DFT results

## HgSn2Bi2 (P4/mbm), recoil-free γ-ray resonance absorption by tin-119
r2SCAN+rVV10 results
Sn Mössbauer isomer shift with respect to CaSnO3 or SnO2: 2.85 mm/s
Sn quadrupole splitting: -0.27 mm/s
main component V_zz of the EFG tensor at Sn: 3.20 ×10²¹ V/m²
asymmetry parameter η of the Sn EFG tensor: 0.03

## LiAcSnSe3 (P21/m), recoil-free γ-ray resonance absorption by tin-119
r2SCAN+rVV10 results
Sn Mössbauer isomer shift with respect to CaSnO3 or SnO2: 3.87 mm/s
Sn quadrupole splitting: 0.68 mm/s
main component V_zz of the EFG tensor at Sn: -8.19 ×10²¹ V/m²
asymmetry parameter η of the Sn EFG tensor: 0.07

## BaSr2Al2Sn2 (Immm), recoil-free γ-ray resonance absorption by tin-119
r2SCAN results
Sn Mössbauer isomer shift with respect to CaSnO3 or SnO2: 1.83 mm/s
Sn quadrupole splitting: -0.47 mm/s
main component V_zz of the EFG tensor at Sn: 5.24 ×10²¹ V/m²
asymmetry parameter η of the Sn EFG tensor: 0.73

## Hf3Fe8Sn (R3m), recoil-free γ-ray resonance absorption by tin-119
r2SCAN results
Sn Mössbauer isomer shift with respect to CaSnO3 or SnO2: 1.38 mm/s
Sn quadrupole splitting: 0.01 mm/s

## Sr2Pd3Sn2 (C2/m), 119Sn Mössbauer spectrum
r2SCAN results
Sn Mössbauer isomer shift with respect to CaSnO3 or SnO2: 1.82 mm/s
Sn quadrupole splitting: 0.55 mm/s
main component V_zz of the EFG tensor at Sn: -6.45 ×10²¹ V/m²
asymmetry parameter η of the Sn EFG tensor: 0.34

## MgSn2O5 (Cmcm), recoil-free γ-ray resonance absorption by tin-119
r2SCAN results
Sn Mössbauer isomer shift with respect to CaSnO3 or SnO2: 0.14 mm/s
Sn quadrupole splitting: 0.45 mm/s
main component V_zz of the EFG tensor at Sn: -5.21 ×10²¹ V/m²
asymmetry parameter η of the Sn EFG tensor: 0.57

## La7Ir2Sn2 (Imm2), recoil-free γ-ray resonance absorption by tin-119
r2SCAN results
Sn Mössbauer isomer shift with respect to CaSnO3 or SnO2: 1.90 mm/s
Sn quadrupole splitting: 0.57 mm/s
main component V_zz of the EFG tensor at Sn: -6.28 ×10²¹ V/m²
asymmetry parameter η of the Sn EFG tensor: 0.74

## PbCdSnCl6 (P42nm), 119Sn Mössbauer spectrum
r2SCAN+rVV10 results
Sn Mössbauer isomer shift with respect to CaSnO3 or SnO2: 4.38 mm/s
Sn quadrupole splitting: 0.19 mm/s
main component V_zz of the EFG tensor at Sn: -2.12 ×10²¹ V/m²
asymmetry parameter η of the Sn EFG tensor: 0.66

## ZrSnSe2S2 (Pmn21), recoil-free γ-ray resonance absorption by tin-119
r2SCAN+rVV10 results
Sn Mössbauer isomer shift with respect to CaSnO3 or SnO2: 1.33 mm/s
Sn quadrupole splitting: -0.72 mm/s
main component V_zz of the EFG tensor at Sn: 8.65 ×10²¹ V/m²
asymmetry parameter η of the Sn EFG tensor: 0.10

## Rb2SnTe3O12 (R-3m), recoil-free γ-ray resonance absorption by tin-119
r2SCAN results
Sn Mössbauer isomer shift with respect to CaSnO3 or SnO2: -0.07 mm/s
Sn quadrupole splitting: 0.11 mm/s
main component V_zz of the EFG tensor at Sn: -1.36 ×10²¹ V/m²
asymmetry parameter η of the Sn EFG tensor: 0.00

## Ta4SnGeC2 (P-6m2), 119Sn Mössbauer spectrum
r2SCAN results
Sn Mössbauer isomer shift with respect to CaSnO3 or SnO2: 1.89 mm/s
Sn quadrupole splitting: 1.80 mm/s
main component V_zz of the EFG tensor at Sn: -21.8 ×10²¹ V/m²
asymmetry parameter η of the Sn EFG tensor: 0.00

## PdSn4 (P4/nbm), recoil-free γ-ray resonance absorption by tin-119
r2SCAN results
Sn Mössbauer isomer shift with respect to CaSnO3 or SnO2: 2.54 mm/s
Sn quadrupole splitting: -0.67 mm/s
main component V_zz of the EFG tensor at Sn: 7.72 ×10²¹ V/m²
asymmetry parameter η of the Sn EFG tensor: 0.57

## SrMgInSn2 (I-4m2), 119Sn Mössbauer spectrum
r2SCAN results
Sn Mössbauer isomer shift with respect to CaSnO3 or SnO2: 2.23 mm/s
Sn quadrupole splitting: 1.45 mm/s
main component V_zz of the EFG tensor at Sn: -16.4 ×10²¹ V/m²
asymmetry parameter η of the Sn EFG tensor: 0.65

## K4MgZnSn2 (C2/m), recoil-free γ-ray resonance absorption by tin-119
r2SCAN results
Sn Mössbauer isomer shift with respect to CaSnO3 or SnO2: 2.02 mm/s
Sn quadrupole splitting: -0.17 mm/s
main component V_zz of the EFG tensor at Sn: 2.04 ×10²¹ V/m²
asymmetry parameter η of the Sn EFG tensor: 0.06

## Sr3Au3Sn2 (Cmcm), recoil-free γ-ray resonance absorption by tin-119
r2SCAN results
Sn Mössbauer isomer shift with respect to CaSnO3 or SnO2: 1.98 mm/s
Sn quadrupole splitting: -0.59 mm/s
main component V_zz of the EFG tensor at Sn: 6.52 ×10²¹ V/m²
asymmetry parameter η of the Sn EFG tensor: 0.76

## V2Pd9Sn (P4/mmm), recoil-free γ-ray resonance absorption by tin-119
r2SCAN results
Sn Mössbauer isomer shift with respect to CaSnO3 or SnO2: 1.69 mm/s
Sn quadrupole splitting: -0.07 mm/s
main component V_zz of the EFG tensor at Sn: 0.86 ×10²¹ V/m²
asymmetry parameter η of the Sn EFG tensor: 0.00